Computed values

Formula	System	Functional	Remark	Energy relative to AbBcBbA BcCaCcB stacking [meV per unit cell]	Vertical separation between the closest atomic planes of neighboring layers [angstrom]	Potential step (top vacuum minus bottom vacuum) [mV]
parallel bilayer of WSi2N4 on MoSi2N4 in AbBcBbA AbBcBbA stacking	sites lettered from the bottom, anions in capitals, strained to a common lattice	r²SCAN+rVV10	not checked against measurements	63.96	3.494	1.5